compound, space group, case, method, remark, largest on-site spin moment [Bohr magnetons]
HfMoO4, I41/amd, -, LDA, -, 1.671
FOV(001) surface, P41212, 6.1 Å thick film, r2SCAN+D3(BJ)-ATM, -, 1.747
Cr2NbSe6, C2/m, -, HISS, -, 3.123
wolframite-type MgO4W, -, "Re substitutional on W (ReW), site fraction 1/4", DD-r2SCANH, "doubtful: differences from other cells or methods may come from unequal k-meshes, smearings or other settings", 0.493
CrGa2AlO6, R3, -, PBEsol+U, -, 2.898
Bi4Si3O12, I-43d, "Re substituting for Bi, 1 in 8", r²SCAN, doubtful: the result may have an error that comes from the set-up or the analysis, 1.203
Cs4IrO4, C2/m, -, HSE06, -, 1.427
L12 FePd3, -, "Y substitutional on Pd (YPd), site fraction 1/24", HSE06, -, 3.860
CuGdS2, P21/c, -, HSE12s, -, 7.037
Ni4O5Zn(100) surface, C2/m, 12.8 Å thick film, HSE06, not the ground state, 1.738
Rb2NaRuF6, Fm-3m, "(110) surface, 6.0 Å film", GGA-PBEsol, -, 0.657
CuO6V2(110) surface, P-1, 9.6 Å thick film, WC, -, 0.553
NbO5V, Pnma, "In substitutional on vanadium (In_V), site fraction 1/4", GGA-PBEsol, -, 0.234
CrGa2O6Sc, R3, -, B3PW91, -, 2.864
AgNiO2(001) surface, C2/c, 7.4 Å thick film, HSE12, -, 1.027
CoCuF6, R-3, -, HSE06, doubtful, 3.260
HfMnO4, P2/c, -, GGA-PBEsol, not the ground state, 2.442
Mn3Te8V, R-3m, "isolated sheet, number of layers: 2", HISS, -, 4.098
In2CrAlO6, R3, -, vdW-DF2, -, 2.749
BrNdO, P4/nmm, -, rev-vdW-DF2, -, 2.864
BrEuI, Pnma, -, MVS, -, 6.667
VNbW2O10, P4mm, -, vdW-DF-cx, doubtful, 0.660
CuGe2O7Sr2(100) surface, P-421m, 4.1 Å thick film, r²SCAN, -, 0.615
BiF5Ni, C2/c, -, r2SCAN+rVV10, not the ground state, 1.756
O3-type CoNaO2(11-20) surface, -, 5.8 Å thick film, r²SCAN, "doubtful: the run may have ended in a false, metastable or unconverged electronic or spin state", 2.987
Al4P3As, Amm2, "neutral P vacancy (site 1 of 4), 32-atom cell", vdW-DF-C09, -, 0.171
BiClMnS2, Pnma, -, N12, not the ground state, 4.317
As2Cd2CoO8, P-1, -, HSEsol, -, 2.709
Mn2HfWO8, Cmmm, "(010) surface, 3.5 Å film", r2SCAN+rVV10, not the ground state, 3.426
Ag2CoCu(11-20) surface, R3m, 5.4 Å thick film, GGA-PBEsol, -, 1.807
delafossite AgInO2, -, "Rh substitutional on Ag (RhAg), site fraction 1/7", r²SCAN, "doubtful: differences from other cells or methods may come from unequal k-meshes, smearings or other settings", 1.431
O4TiV(010) surface, P21/m, 9.2 Å thick film, TASK, -, 1.141